Simulation summary

formula; symmetry; method; formation enthalpy [eV/atom]
cubic BiO3Rb; Fd-3m; DFT (r2SCAN); -1.23